Crystal, Symmetry, Case, Method, Remark, Result
TiO2, -, "C migration by the interstitial mechanism, rutile, charge +4", CCSD(T) embedded in RPA+, this method missed its lab check, E_mig for diffusion along [0 0 1] 0.89 eV
HfO2, -, "Co migration by the interstitial mechanism, polar orthorhombic, charge 0, unpaired electrons: 1", DFT-HSE06, this method missed its lab check, E_mig for diffusion along [0 0 1] 1.60 eV
carborundum, No. 216, "interstitial cobalt (Co_i) diffusion, 3C, charge state 0, unpaired electrons: 1", DFT-r2SCAN, -, 3D migration energy barrier E_m 2.58 eV
zirconium(IV) oxide, -, "zirconium vacancy hopping, monoclinic, charge state -4", RPA+ on r²SCAN's orbitals, not checked against measurements, "E_m (shortest jump, 3.35 Å) 2.10 eV"
Al2O3, -, "In migration by the vacancy mechanism, corundum, on Al's site, paired with a vacancy of Al, charge -3", DFT-r2SCAN, this method missed its lab check, energy barrier for migration in three dimensions 2.62 eV
boron nitride, No. 216, "diffusion of the Zr_B-V_B complex, zinc-blende, charge state -2", DFT-HSE06, -, 3D migration energy barrier E_m 5.23 eV
beryllium monoxide, -, "interstitial boron (B_i) diffusion, wurtzite, charge state +3", RPA+ on r²SCAN's orbitals, "r2SCAN's barrier changed by +0.32 eV from the smaller supercell to the larger, so it may not be converged in the cell's size; this method missed its lab check", energy barrier for migration in three dimensions 1.98 eV
gallium sesquioxide, No. 12, "diffusion of the Hf_Ga-V_Ga complex, β-phase, charge state -2", DFT-HSE06, "r2SCAN's barrier changed by -0.35 eV from the smaller supercell to the larger, so it may not be converged in the cell's size", migration barrier height along [0 1 0] 2.54 eV; peak energy of the highest guest-atom jump 2.54 eV
gallium monophosphide, -, "interstitial calcium (Ca_i) diffusion, zinc-blende, charge state +2", RPA+ on HSE06's orbitals, -, energy barrier for migration in three dimensions 1.62 eV
SnO2, P42/mnm, "Cr migration by the interstitial mechanism, rutile, charge +3, unpaired electrons: 3", DFT-r2SCAN, "By the program's test, r2SCAN's top is a crossing of two electronic states, and not a smooth saddle", migration barrier height along [0 0 1] 1.75 eV; 3D migration energy E_m (upper bound) 2.55 eV